{"compound": "the reaction cyclo[C(CHC)CCHCHCH]* → cyclo[CCCHCHCH]* + CHC* on Al-terminated Ni2Al3(10-11)", "method": "harmonic transition-state theory on optB88-vdW//rev-vdW-DF2", "remark": "the same calculation in rev-vdW-DF2 missed its lab check on barriers", "decadic logarithm of the forward rate coefficient in s⁻¹ at 200 °C": -4.0, "decadic logarithm of the forward rate coefficient in s⁻¹ at 300 °C": -1.1, "decadic logarithm of the forward rate coefficient in s⁻¹ at 400 °C": 1.0, "base-10 logarithm of the per-site reverse rate constant in s⁻¹ at 300 °C and unit coverages": -1.0}
{"compound": "amorphous SiO2 on amorphous InGaZnO4", "system": "O atom (bonded to 1 H at 0.96 Å, 2 Zn at 2.07 to 2.16 Å and 1 In at 2.32 Å; bonded to the added H; 2.7 Å into the amorphous InGaZnO4 from the interface) at an O vacancy with added H (charge +3; 3.0 Å into the amorphous InGaZnO4 from the interface) in a stack", "method": "HSE06 ΔSCF", "remark": "atoms' shifts narrowly missed their lab check; one small model of the interface; includes a wider rearrangement of the stack; an unsure alignment; atoms move off their sites; the passivant doesn't stay bonded at the defect", "O 1s core-electron binding energy shift (ΔCEBE), zeroed at the interior average of the amorphous InGaZnO4 film without the defect [eV]": 2.05}
{"compound": "lutetium-doped Hf0.5Zr0.5O2 in the polar Pca2_1 phase, Lu on 6.25% of cation sites with compensating V_O on 1.56% of O sites", "system": "film constrained in plane to the (001) net of the polar phase, biaxially strained by +2%, own lowest-energy orientation, alloy modeled by one Hf15Zr15Lu2O63 SQS", "method": "r2SCAN", "remark": "not checked against measurements", "energy relative to the polar o-phase (Pca2_1) film [meV per formula unit]": -14.6}
{"compound": "monoclinic zirconia", "space_group": "P21/c, monoclinic", "system": "Ni-for-Zr substitution, total magnetic moment 1 μB for q = +1 and 2 μB for q = 0", "method": "r2SCAN", "remark": "the same atoms are lower as another defect; the spin is unsure; a lower electronic state was found; such energies were too low in their lab check", "vertical emission energy for recombination of a conduction band electron with the defect in charge state +1 [eV]": 2.60}
{"compound": "gas-phase dissociation TeCl(OSiMe3) → Te(OSiMe3) + Cl", "method": "ωB97M-V//ωB97X-D3(BJ)", "remark": "not checked against measurements", "dissociation energy at 0 K [eV]": 2.69}
{"compound": "HF oxidative addition at Rh(Me-amd)(CO)2 forming RhH(Me-amd)F(CO)2 in the gas phase", "system": "Me-amd: N,N'-dimethylacetamidinate", "method": "transition-state theory with Eckart tunneling on ωB97M-V//ωB97X-D3(BJ)", "remark": "this method missed its lab check on rates; may be far slower at low pressure", "log10 rate constant (cm3 molecule-1 s-1, 100 °C, high-P limit)": -36.0, "log10 rate constant (cm3 molecule-1 s-1, 200 °C, high-P limit)": -31.2, "log10 rate constant (cm3 molecule-1 s-1, 300 °C, high-P limit)": -28.0, "log10 rate constant (cm3 molecule-1 s-1, 400 °C, high-P limit)": -25.7}
{"compound": "amorphous indium gallium zinc oxide with an atomic ratio of In:Ga:Zn = 1:1:4", "system": "O atom (bonded to 1 In, 1 Ga and 2 Zn; 3.72 Å from the defect) at interstitial H (charge +1; as a hydroxyl; nearest metals Zn at 2.4 Å, In at 2.5 Å, Zn at 2.5 Å, In at 2.6 Å and Zn at 2.7 Å)", "method": "r2SCAN", "remark": "not checked against measurements; a learned potential made the glass; includes a lasting rearrangement of the glass; without the cell's charged background, about 0.2 eV higher per unit of positive charge; with the core hole its sign may differ", "initial-state O 1s binding energy relative to the average for oxygen in the defect-free film [eV]": 0.60, "initial-state contribution to the O 1s binding energy shift, referenced to the same atom with no defect present [eV]": 0.17}
{"compound": "the gas-phase abstraction NiCl2 + GeH3 → NiCl + GeH3Cl", "method": "ωB97X-D3(BJ)", "Hirshfeld stockholder charge on the first product's nickel atom [e]": 0.33, "new Ge–Cl bond length in the second product [Å]": 2.15, "MBO(Ge–Cl) for the new bond in the second product": 1.01, "Hirshfeld atomic charge of Ge in the second reaction product [e]": 0.33}
{"compound": "Ge–O scission by OH⁻(aq) in the Ge(OH)3-OSiH3 cluster representing the oxide of SiGe", "system": "4 additional explicit H₂O, etchant at 1 mol L⁻¹, associative reaction path", "method": "ωB97M-V/SMD//B3LYP-D4", "remark": "this method missed its lab check", "G_rel of the reactant complex (RC) at 25 °C, with the infinitely separated reactants set to zero [kJ mol⁻¹]": -10.0, "Gibbs free energy of the first transition state (Ge-O bond formation) relative to the separated reactants at 25 °C [kJ mol⁻¹]": 13.7, "Gibbs free energy of the first intermediate (adduct) relative to the separated reactants at 25 °C [kJ mol⁻¹]": 8.8, "Gibbs free energy of the second intermediate (adduct) relative to the separated reactants at 25 °C [kJ mol⁻¹]": -29.0, "G(TS3, Ge-O breaking) − ΣG(isolated reactants) at 25 °C [kJ mol⁻¹]": -0.3, "ΔGPC relative to isolated reactants (T = 25 °C) [kJ mol⁻¹]": -20.3}
{"compound": "Sb_6/β-Si3N4(10-10), NH2 density 4.5 nm⁻², NH density 4.5 nm⁻²", "system": "lowest-lying isomer found, unreacted with the support", "method": "rev-vdW-DF2", "remark": "the same calculation in r2SCAN+rVV10 missed its lab check", "island binding energy per atom with respect to well-separated adatoms (> 0 if bound) [eV]": 1.95, "adatom detachment energy (one atom, final state an isolated adatom) [eV]": 2.45, "Eb/n relative to isolated gas-phase atoms (positive = bound) [eV]": 2.52, "binding energy relative to separate adsorbed clusters of 4 and 2 atoms (positive if bound) [eV]": 0.73, "binding energy relative to separate adsorbed clusters of 3 and 3 atoms (positive if bound) [eV]": 1.44}
{"compound": "vitreous Ta2O5", "system": "one triplet O2 molecule", "method": "rev-vdW-DF2 on r2SCAN+rVV10 geometries", "remark": "not checked against measurements; a learned potential made the glass; the search can miss sites where the gas takes an electron or reacts; in some cells the barrier is only a lower bound for its path, or one of the path's saddles is unconfirmed, so the barrier may be too low, or a lower path may be missing, or the gas only turns or shifts at the saddle, or the top is approximate, as no saddle converged", "permeation energy barrier ΔE_perm (top of the easiest pathway through the glass, with the free gas as zero), median value for 5 cells [eV]": 2.15, "median percolation barrier for diffusion through 5 glass cells, each measured from its deepest site [eV]": 2.03}
{"compound": "wurtzite beryllium oxide", "space_group": "P63mc, hexagonal", "system": "Pb-for-Be substitution", "method": "r2SCAN with HSE06 band edges", "remark": "such peaks were too low in GaN", "PL peak position for radiative electron capture by the +1 charge state [eV]": 4.65}
{"compound": "amorphous Ga-Zn oxide (Ga:Zn = 1:2)", "system": "H atom (of a hydroxyl; nearest O at 0.983 and 2.09 Å; its O has Ga at 1.94 Å (which has 4 O), Zn at 2.04 Å (4 O), Zn at 2.10 Å (4 O)) at interstitial H (charge -1; as a hydroxyl; nearest metals Ga at 2.3 Å, Zn at 2.4 Å, Zn at 2.6 Å, Zn at 2.7 Å and Zn at 3.0 Å)", "method": "r2SCAN", "remark": "such values missed their lab check, which had only other elements; a learned potential made the glass; metals trap two of the electrons, and in HSE06 such forms are almost never as stable as charge +1; includes a lasting rearrangement of the glass", "NQCC C_Q for ²H [MHz]": 0.248, "quadrupolar asymmetry": 0.02}
{"compound": "O interstitial near the o-Hf0.5Zr0.5O2(100)/a-SiO2 interface", "system": "0.1 Å into the orthorhombic Hf0.5Zr0.5O2 from interface 1, bonded to 2 Hf + 1 Zr at charge +1, bonded to 1 Hf + 1 Si + 1 Zr at charge -2", "method": "HSE06", "remark": "one site in one model; shallow levels aren't counted; the defect moves or rebonds away from this site", "stable charge state (EF at VBM of orthorhombic Hf0.5Zr0.5O2) [e]": 1, "thermodynamically stable charge state at EF = E_CBM of orthorhombic Hf0.5Zr0.5O2 [e]": -2}
{"compound": "wurtzite aluminum nitride", "system": "Mg-for-Al substitution adjacent to a Ge-for-Al substitution, charge -1, spin 1/2, about C1 symmetry, nucleus: Mg with 4 N at 2.02 to 2.06 Å, part of the defect, 3.24 Å from the atom with the most spin", "method": "PBEsol on HSE06 geometries", "remark": "this charge is never the stable one; the isotropic part lacks core polarization", "²⁵Mg isotropic hyperfine coupling constant [MHz]": -0.19, "anisotropic ²⁵Mg hyperfine coupling constant b (A∥ = a + 2b) [MHz]": -0.05}
{"compound": "B1 magnesium oxide", "system": "vacant Mg site adjacent to a Ti-for-Mg substitution, charge -1, spin 1/2, about Cs symmetry, nucleus: O with 5 Mg at 2.11 to 2.16 Å and 1 Ti at 2.14 Å, 2.14 Å from the atom with the most spin", "method": "DD-PBE0 on HSE06 geometries", "¹⁷O Fermi contact term [MHz]": 1.28, "anisotropic part b of the ¹⁷O hyperfine interaction (A∥ = a_iso + 2b) [MHz]": -0.67, "oxygen-17 quadrupole coupling constant (QCC) [MHz]": -0.66, "N↑ − N↓ in the atom's Voronoi cell [electrons]": 0.004}
{"compound": "α-alumina", "space_group": "R-3c, rhombohedral", "system": "Tc-for-Al substitution, charge +2, spin 1, about C1 symmetry, nucleus: O with 3 Al at 1.91 to 2.07 Å and 1 Tc at 1.99 Å, 1.99 Å from the atom with the most spin", "method": "r2SCAN on HSE06 geometries", "remark": "in a test radical the isotropic part was over 25% off the all-electron value", "¹⁷O Fermi contact term [MHz]": -3.40, "anisotropic part b of the ¹⁷O hyperfine interaction (A∥ = a_iso + 2b) [MHz]": -3.44}
{"compound": "ZnTe cluster Zn(OH)(H2O)2-TeH, first transition state of aqueous Zn-Te bond oxidation by Br2", "system": "3 further explicit waters, etchant at 1 mol/L, multistep oxidation; at this point: Te-Br forms", "method": "B3LYP-D4/C-PCM", "zinc–tellurium separation along the bond to the leaving group [Å]": 2.594, "magnitude of the imaginary vibrational frequency [1/cm]": 69}
{"compound": "ordered AlSb0.75As0.25", "space_group": "P-43m, cubic", "system": "N interstitial, ordered alloy, under the most favorable growth conditions for the defect, Δμ_N = -2.87 eV relative to the elemental phase", "method": "r2SCAN+rVV10 with HSE06 band edges", "remark": "a lower state may be missing; the defect may not keep this charge in a larger cell; not checked against measurements", "formation energy in the +2 charge state with the Fermi level at the valence band maximum [eV]": 4.48}
{"compound": "the reaction Ta((CH3)3CN)(N(CH3)2)3(NH3)* → Ta((CH3)3CN)(HN(CH3)2)(N(CH3)2)2(NH2)* on N-terminated ε-TaN(10-11)", "method": "optB88-vdW//rev-vdW-DF2", "remark": "the same calculation in rev-vdW-DF2 missed its lab check; a pose with a barely broken bond is lower; further bonds break past the saddle", "Ea from the adsorbed reactant [eV]": 1.03}
{"compound": "the reaction SiH3Cl* → SiH3* + Cl* on Si-terminated CoSi2(111) precovered with 2.7 Me-amd per nm²", "system": "1.49 nm² cell, Me-amd: N,N'-dimethylacetamidinate", "method": "harmonic transition-state theory on r2SCAN+rVV10//rev-vdW-DF2", "remark": "the same calculation in rev-vdW-DF2 missed its lab check on clean surfaces' barriers; the layer has a lower arrangement that the search missed; the saddle is mainly another motion than the bond's breaking", "decadic logarithm of the forward rate coefficient in s⁻¹ at 200 °C": 3.1, "decadic logarithm of the forward rate coefficient in s⁻¹ at 300 °C": 4.6, "decadic logarithm of the forward rate coefficient in s⁻¹ at 400 °C": 5.6}
{"compound": "reactant complex of the gas-phase reaction Mo(CO)5 + Si(OH)3(Si(OH)3) → Mo(Si(OH)3)2(CO)5", "system": "singlet; second reactant: a molecular model of an oxygen vacancy, which is an Si-Si bond; surface modeled: silica", "method": "ωB97X-D3(BJ)", "length of the Si-Si bond cleaved in the reaction [Å]": 2.32, "MBO(Si–Si), bond broken by the reaction": 0.88, "r(Mo–Si) for the shorter of the bonds formed in the reaction [Å]": 3.48, "Mayer BO of the shorter Mo-Si bond created by the reaction": 0.00, "bond distance d_Mo–Si of the longer bond created by the reaction [Å]": 4.42, "Mayer bond order of the longer Mo-Si bond formed in the reaction": 0.00}
{"compound": "amorphous indium gallium zinc oxide with an atomic ratio of In:Ga:Zn = 2:3:1", "system": "O atom (neighbours In at 2.06 Å (which has 4 O), In at 2.18 Å (5 O), In at 2.20 Å (6 O); 3.26 Å from the defect) at an O vacancy holding one H (charge 0; as H on metal; the missing O was bonded to 2 In and 2 Ga; nearest metals Ga at 2.0 Å, Ga at 2.0 Å, In at 2.5 Å, In at 2.5 Å and In at 3.5 Å)", "method": "HSE06 on r2SCAN geometries", "remark": "not checked against measurements; a learned potential made the glass; this form is never the stable one in HSE06", "contact hyperfine parameter for O-17 [MHz]": -47.1, "oxygen-17 principal hyperfine parameter A of smallest magnitude [MHz]": -37.6, "intermediate-magnitude principal component of the oxygen-17 hyperfine interaction [MHz]": -37.7, "¹⁷O HFC tensor principal value of greatest magnitude [MHz]": -66.1}
{"compound": "amorphous In-Zn oxide (In:Zn = 2:1)", "system": "O atom (bonded to 3 In and 1 Zn; 3.15 Å from the defect) at an O vacancy holding one H (charge -1; as H on metal; the missing O was bonded to 2 In and 2 Zn; nearest metals Zn at 1.8 Å, In at 1.8 Å, Zn at 2.3 Å, In at 2.3 Å and Zn at 3.3 Å)", "method": "HSE06 on r2SCAN geometries", "remark": "such values missed their lab check; a learned potential made the glass; the structure isn't a minimum in HSE06; it may ionize in a larger cell; metals trap two of the electrons, and in HSE06 such forms are almost never as stable as charge +1", "C_Q(¹⁷O) [MHz]": 0.61}